With r²SCAN, we obtain for Au2 Cu3 Y1 (P6/mmm, #191) a states at the Fermi level of 0.39 per eV per atom.
Calculations on Sc2ZrRu3 (P4/mmm) with r²SCAN yield a nearest neighbours (Sc–Ru) of 2.77 Å and a nearest neighbours (Zr–Ru) of 2.77 Å.
With r²SCAN, we obtain for Cu1 Sb2 Yb1 (P4/nmm, #129) a field gradient Vzz (Cu) of 0.04 ×10²¹ V/m², a field gradient's asymmetry (Cu) of 0.00, a quadrupole coupling size (Cu) of 0.219 MHz and a highest NQR line (Cu) of 0.109 MHz.
With r²SCAN+rVV10, we obtain for YbZn2Sb2 (P-3m1) an absorption of a small sphere in water (400 to 700 nm) of 5.7 μm²/μm³ and an absorption of a small sphere in water (700 to 1350 nm) of 3.4 μm²/μm³.